First-principles data

| compound | method | remark | result |
|---|---|---|---|
| Pm-3m YbHg(100) on I41/a SrMoO4(001) | r²SCAN+rVV10 | - | closest atomic contact across the interface 2.24 angstrom; interfacial dipole shift -0.48 eV |
| HfPd$_{3}$/gallium arsenide (001) Schottky contact | r2SCAN | - | interfacial energy 1.21 J m-2 |
| β-Ta$_{2}$N(0001) deposited on cubic lanthanum nitride (100) | r²SCAN+rVV10 with HSE06 band edges | this method failed a lab check: a barrier's change between two metals on one substrate | n-type SBH -0.64 eV; p-type SBH 1.28 eV |
| hexagonal Zr$_{5}$Si$_{3}$(10$\bar{1}$0)/hexagonal tungsten disulfide (0001) junction | r²SCAN+rVV10 | this method failed a lab check: work of separation | ideal work of separation (W$_{sep}$) 1.62 J m-2 |
| film of zinc-blende beryllium telluride (110) on tetragonal AlInP$_{2}$(100) [zincblende (110)], coincidence cell 2 | r²SCAN+rVV10 | not checked against measurements | E$_{v}$(BeTe) - E$_{v}$(AlInP$_{2}$) 0.42 eV; E$_{c}$(BeTe) - E$_{c}$(AlInP$_{2}$) 0.65 eV |
| monoclinic tantalum diantimonide (20$\bar{1}$)/tetragonal yttrium disilicide (001) junction | r²SCAN+rVV10 | - | ideal work of separation (W$_{sep}$) 1.18 J m-2; closest atomic contact across the interface 2.56 angstrom; work function of TaSb$_{2}$ minus that of YSi$_{2}$ 0.40 eV |
| amorphous Hf$_{0.6}$Ta$_{0.4}$O$_{1.6}$N$_{0.4}$/4H-SiC gate stack | r2SCAN | a learned potential made the glass | density of the dielectric 8.749 g/cm^3; optical dielectric constant of the insulator 4.811 |
| film of foordite tin niobate (100) on orthorhombic dicalcium silicate (010) | r²SCAN+rVV10 with HSE06 band edges | - | E$_{v}$(SnNb$_{2}$O$_{6}$) - E$_{v}$(Ca$_{2}$SiO$_{4}$) 2.05 eV; E$_{c}$(SnNb$_{2}$O$_{6}$) - E$_{c}$(Ca$_{2}$SiO$_{4}$) -1.40 eV |
| Fd-3m HfMo2(100) on I41/a SrZnF4(001) | r²SCAN+rVV10 with HSE06 band edges | this method failed a lab check: a barrier's change between two metals on one substrate | n-type SBH 0.40 eV; p-type SBH 7.26 eV |
| scandium monogermanide/c-BN(001) Schottky contact | r²SCAN with HSE06 band edges | this method failed its lab check | n-type SBH 3.54 eV; p-type SBH 2.24 eV |
| C$_{49}$-TiSi$_{2}$/CdZnTe$_{2}$(001) Schottky contact | r2SCAN | - | interfacial energy 0.77 J m-2 |
| TiIr$_{3}$/gallium nitride (000$\bar{1}$) Schottky contact | r2SCAN | - | interfacial energy 1.68 J m-2 |
| P42/nmc HfO2(100) on P63mc AlN(11-20) | r²SCAN+rVV10 with HSE06 band edges | - | E$_{v}$(HfO$_{2}$) - E$_{v}$(AlN) -1.63 eV; E$_{c}$(HfO$_{2}$) - E$_{c}$(AlN) -0.97 eV |
| marcasite-type nickel diantimonide (010)/orthorhombic calcium scandate (001) junction | r²SCAN+rVV10 | this method failed a lab check: work of separation | ideal work of separation (W$_{sep}$) 0.78 J m-2 |
| crystalline HfVN$_{2}$ on an amorphous alumina substrate, with 2 O/nm² at the interface | r2SCAN | a learned potential made the glass | work function of the metal surface exposed by separating the interface 4.368 eV; unrelaxed W$_{ad}$ 2.872 J m-2 |
| InAlAs (12.5% In)/InGaP (31.25% In), coherently strained to (110)-oriented GaAs | HSE06 with spin–orbit coupling | - | E$_{c}$(In$_{0.3125}$Ga$_{0.6875}$P) - E$_{c}$(In$_{0.125}$Al$_{0.875}$As) 0.083 eV; E$_{v}$(In$_{0.125}$Al$_{0.875}$As) - E$_{v}$(In$_{0.3125}$Ga$_{0.6875}$P) 0.028 eV; calculated E$_{g}$(In$_{0.125}$Al$_{0.875}$As) 1.813 eV; calculated E$_{g}$(In$_{0.3125}$Ga$_{0.6875}$P) 1.924 eV |
| TiN(001) on Li2SiO3(100) (lithium metasilicate structure) | r²SCAN+rVV10 | this method failed a lab check: a work of adhesion's change between two substrates | separation work 0.58 J m-2; min(W$_{sep}$, 2γ_metal) 0.58 J m-2; equilibrium wetting angle θ$_{eq}$ 132 ° |
| film of trigonal gallium arsenate (0001) on hexagonal neodymium oxide (0001) | r²SCAN+rVV10 with HSE06 band edges | 4f levels left out | E$_{v}$(GaAsO$_{4}$) - E$_{v}$(Nd$_{2}$O$_{3}$) -1.91 eV; E$_{c}$(GaAsO$_{4}$) - E$_{c}$(Nd$_{2}$O$_{3}$) -1.87 eV |
| F-43m CdS(110) on P63/mmc K3Sb(0001) | r²SCAN+rVV10 | - | ideal work of separation (W$_{sep}$) 0.61 J m-2; closest atomic contact across the interface 2.78 angstrom; interfacial dipole shift 2.03 eV |
| Rh$_{2}$Ge/β-Ga$_{2}$O$_{3}$(100) Schottky contact | r²SCAN with HSE06 band edges | this method failed its lab check | n-type SBH 0.47 eV; p-type SBH 3.72 eV |
| ScRh$_{3}$/4H-SiC(000$\bar{1}$) Schottky contact | r2SCAN | - | interfacial energy 0.60 J m-2 |
| ditantalum boride (101) with a lead(111) overlayer | r²SCAN+rVV10 | - | separation work 2.40 J m-2; min(W$_{sep}$, 2γ_metal) 0.93 J m-2; equilibrium wetting angle θ$_{eq}$ 0 °; film–substrate separation 2.00 angstrom |
| film of cubic germanium telluride (110) on silica(100) (P4$_{1}$2$_{1}$2) | r²SCAN+rVV10 with HSE06 band edges | - | E$_{v}$(GeTe) - E$_{v}$(SiO$_{2}$) 4.52 eV; E$_{c}$(GeTe) - E$_{c}$(SiO$_{2}$) -2.75 eV |
| titanium disilicide (021) (Cmcm)/orthorhombic germanium selenide (100) junction | r²SCAN+rVV10 | - | closest atomic contact across the interface 2.35 angstrom; interfacial dipole shift 0.46 eV |